Calculated properties

Rb2ZnTe2 (space group Ibam) was studied in r²SCAN+rVV10 shifted to the HSE06 gap, where its refractive index along the a axis at 589 nm equals 2.28, its refractive index along the b axis at 589 nm equals 2.31 and its RI at 589 nm (along c) equals 2.42. Within r²SCAN shifted to the HSE06 gap, Tl2Ga2Sb2O7 (space group P-3m1) is found to have a n⊥c (λ = 589 nm) of 2.06 and a RI at 589 nm (along c) of 2.03. CsCuF₅ (space group Immm, #71) was studied in r²SCAN shifted to the HSE06 gap, where its refractive index along the a axis at 589 nm equals 3.86, its refractive index along the b axis at 589 nm equals 1.91 and its RI at 589 nm (along c) equals 1.92. CsRb2AgS2 (space group Pnnm) was studied in r²SCAN+rVV10 shifted to the HSE06 gap, where its refractive index along the a axis at 589 nm equals 2.14, its refractive index along the b axis at 589 nm equals 2.01 and its RI at 589 nm (along c) equals 1.95. Within r²SCAN+U shifted to the HSE06 gap, LiCuMnCl₆ (space group P4₂nm, #102) is found to have a n⊥c (λ = 589 nm) of 2.60 and a RI at 589 nm (along c) of 3.07. PbInS2Br (space group P21/m) was studied in r²SCAN+rVV10 shifted to the HSE06 gap, where its principal refractive index at 589 nm (24° from a) equals 2.54, its principal index of refraction at λ = 589 nm with vibration direction 17° from c equals 2.65 and its refractive index along the b axis at 589 nm equals 2.81. Rb₂GdYS₄ (space group P-3m1, #164) was studied in r²SCAN+rVV10 shifted to the HSE06 gap, where its n⊥c (λ = 589 nm) equals 2.29 and its RI at 589 nm (along c) equals 2.19. K₂UMoO₆(IO₃)₂ (space group P2₁/c, #14) was studied in r²SCAN shifted to the HSE06 gap, where its principal refractive index at 589 nm (17° from a) equals 1.88, its refractive index along the b axis at 589 nm equals 1.90 and its principal index of refraction at λ = 589 nm with vibration direction 35° from c equals 1.91. KPbAsF₆ (space group P3, #143) was studied in r²SCAN shifted to the HSE06 gap + spin-orbit coupling, where its n⊥c (λ = 589 nm) equals 1.71 and its RI at 589 nm (along c) equals 1.66. Within r²SCAN shifted to the HSE06 gap, MgZr₂O₅ (space group Cmcm, #63) is found to have a refractive index along the a axis at 589 nm of 1.90, a refractive index along the b axis at 589 nm of 1.96 and a RI at 589 nm (along c) of 1.89. Pb₃Fe₂F₁₂ (space group P-1, #2) was studied in r²SCAN+U shifted to the HSE06 gap, where its index of refraction at 33° to the b-axis for a wavelength of 589 nm equals 1.77, its principal refractive index at 589 nm (42° from a) equals 1.77 and its principal index of refraction at λ = 589 nm with vibration direction 8° from c equals 1.78. ordered BeSe₀.₅S₀.₅ (space group P-4m2, #115) was studied in r²SCAN shifted to the HSE06 gap, where its n⊥c (λ = 589 nm) equals 2.36 and its RI at 589 nm (along c) equals 2.37. Within r²SCAN+rVV10 shifted to the HSE06 gap, C₄HCl₂NO₂ (space group P2₁/c, #14) is found to have a principal refractive index at 589 nm (29° from a) of 1.53, a refractive index along the b axis at 589 nm of 2.03 and a principal index of refraction at λ = 589 nm with vibration direction 38° from c of 2.07. Within r²SCAN shifted to the HSE06 gap, scheelite-type lithium yttrium molybdate (space group I-4, #82) is found to have a n⊥c (λ = 589 nm) of 2.21 and a RI at 589 nm (along c) of 2.13. Within r²SCAN shifted to the HSE06 gap, SrBi2O6 (space group P63/mcm) is found to have a n⊥c (λ = 589 nm) of 2.10 and a RI at 589 nm (along c) of 2.04. Within r²SCAN+rVV10 shifted to the HSE06 gap, ZnS2O6Cl2 (space group P-3) is found to have a n⊥c (λ = 589 nm) of 1.58 and a RI at 589 nm (along c) of 1.71. Na₅WO₄N (space group Cmc2₁, #36) was studied in r²SCAN shifted to the HSE06 gap, where its refractive index along the a axis at 589 nm equals 1.81, its refractive index along the b axis at 589 nm equals 1.89 and its RI at 589 nm (along c) equals 1.81. Within r²SCAN shifted to the HSE06 gap, K₂BaPu₃O₁₂ (space group P-1, #2) is found to have a principal index of refraction at λ = 589 nm with vibration direction 29° from c of 2.07, a principal refractive index at 589 nm (52° from a) of 2.18 and an index of refraction at 61° to the b-axis for a wavelength of 589 nm of 2.26. CsLaTeBr2 (space group Cmcm) was studied in r²SCAN shifted to the HSE06 gap + spin-orbit coupling, where its refractive index along the a axis at 589 nm equals 2.23, its refractive index along the b axis at 589 nm equals 2.03 and its RI at 589 nm (along c) equals 2.26. Within r²SCAN+U+rVV10 shifted to the HSE06 gap, MoP₅O₁₅ (space group P2₁/m, #11) is found to have a refractive index along the b axis at 589 nm of 1.66, a principal index of refraction at λ = 589 nm with vibration direction 11° from c of 1.80 and a principal refractive index at 589 nm (25° from a) of 1.86. Within r²SCAN shifted to the HSE06 gap, Li₃FeH₇ (space group Cm, #8) is found to have a refractive index along c* at a wavelength of 589 nm of 1.94, a refractive index along the b axis at 589 nm of 2.03 and a refractive index along the a axis at 589 nm of 2.03. NaP₅ (space group Pnma, #62) was studied in r²SCAN shifted to the HSE06 gap, where its refractive index along the a axis at 589 nm equals 3.48, its refractive index along the b axis at 589 nm equals 3.47 and its RI at 589 nm (along c) equals 3.16. C12H12CdO6 (space group C2221) was studied in r²SCAN+rVV10 shifted to the HSE06 gap, where its refractive index along the a axis at 589 nm equals 2.07, its refractive index along the b axis at 589 nm equals 1.87 and its RI at 589 nm (along c) equals 1.89. Within r²SCAN+U+rVV10 shifted to the HSE06 gap, Mn(N₂H₅)Cl₃·2H₂O (space group P2₁/c, #14) is found to have a principal refractive index at 589 nm (18° from a) of 1.67, a refractive index along the b axis at 589 nm of 1.68 and a principal index of refraction at λ = 589 nm with vibration direction 44° from c of 1.68. Within r²SCAN+rVV10 shifted to the HSE06 gap, Na₃Fe(NH₃)(CN)₅·7H₂O (space group P-1, #2) is found to have a principal index of refraction at λ = 589 nm with vibration direction 41° from c of 1.58, a principal index of refraction at λ = 589 nm with vibration direction 49° from c of 1.64 and a principal refractive index at 589 nm (26° from a) of 1.65. Ba₃La₂UAs₆ (space group C2/m, #12) was studied in r²SCAN+rVV10 shifted to the HSE06 gap, where its principal refractive index at 589 nm (9° from a) equals 3.30, its refractive index along the b axis at 589 nm equals 3.74 and its refractive index n for 589 nm light polarised almost normal to the a–b plane equals 3.38. Within r²SCAN+U shifted to the HSE06 gap, akatoreite (Mn₉Al₂Si₈O₂₄(OH)₈) is found to have a principal index of refraction at λ = 589 nm with vibration direction 32° from c of 1.69, a principal refractive index at 589 nm (48° from a) of 1.69 and an index of refraction at 31° to the b-axis for a wavelength of 589 nm of 1.71. C₂F₄ (tetrafluoroethene) (space group P2₁/c, #14) was studied in r²SCAN+rVV10 shifted to the HSE06 gap, where its refractive index along the b axis at 589 nm equals 1.39, its principal refractive index at 589 nm (14° from a) equals 1.45 and its principal index of refraction at λ = 589 nm with vibration direction 42° from c equals 1.63. Within r²SCAN+rVV10 shifted to the HSE06 gap, Ag₂HfTe₃ (space group P2₁/m, #11) is found to have a refractive index along the b axis at 589 nm of 3.55, a principal index of refraction at λ = 589 nm with vibration direction 22° from c of 3.56 and a principal refractive index at 589 nm (32° from a) of 4.52. Within r²SCAN shifted to the HSE06 gap, CsSbTeO₆ (space group P312, #149) is found to have a n⊥c (λ = 589 nm) of 1.75 and a RI at 589 nm (along c) of 1.71. Within r²SCAN shifted to the HSE06 gap, Ac2AgPuO8 (space group P-1) is found to have a principal refractive index at 589 nm (41° from a) of 2.13, a principal index of refraction at λ = 589 nm with vibration direction 26° from c of 2.58 and an index of refraction at 50° to the b-axis for a wavelength of 589 nm of 2.67. Within r²SCAN shifted to the HSE06 gap, K₄In₃RuO₈ (space group R-3m, #166) is found to have a n⊥c (λ = 589 nm) of 2.08 and a RI at 589 nm (along c) of 1.89.